{"formula": "NaLaMgTeO6", "sg": "P21/m, monoclinic", "xc": "r2SCAN+rVV10", "density ρ [g/cm3]": 5.69, "ΔE vs. competing phases [meV/atom]": -24, "E_coh [eV per atom]": 5.15}
{"formula": "Mn2Co3Si", "sg": "P63/mmc, hexagonal", "xc": "r2SCAN meta-GGA", "density ρ [g/cm3]": 7.16, "E_coh [eV per atom]": 4.49, "density of states at the Fermi level [per eV per atom]": 0.562}
{"formula": "Na4ZrS4", "sg": "P42/nmc, tetragonal", "xc": "r2SCAN+rVV10", "density ρ [g/cm3]": 2.40, "ΔE vs. competing phases [meV/atom]": 98, "E_coh [eV per atom]": 4.01}
{"formula": "CaNbO4", "sg": "P-1, triclinic", "xc": "r2SCAN+rVV10", "density ρ [g/cm3]": 3.92, "ΔE vs. competing phases [meV/atom]": 79, "E_coh [eV per atom]": 6.28}
{"formula": "tetragonal Sr2CaWO6", "xc": "r2SCAN meta-GGA", "density ρ [g/cm3]": 5.94, "ΔE vs. competing phases [meV/atom]": 17, "E_coh [eV per atom]": 6.11}
{"formula": "Rb2LiTlCl6", "sg": "Fm-3m, cubic", "xc": "r2SCAN+rVV10", "density ρ [g/cm3]": 3.74, "ΔE vs. competing phases [meV/atom]": 4, "E_coh [eV per atom]": 3.12}
{"formula": "SrCa7Hf12O32", "sg": "Cm", "xc": "r2SCAN meta-GGA", "density ρ [g/cm3]": 6.79, "ΔE vs. competing phases [meV/atom]": 65, "E_coh [eV per atom]": 7.15}
{"formula": "Ba7Sr8Mg(O2)16", "sg": "P1", "xc": "r2SCAN meta-GGA", "density ρ [g/cm3]": 4.90, "ΔE vs. competing phases [meV/atom]": 57, "E_coh [eV per atom]": 4.56}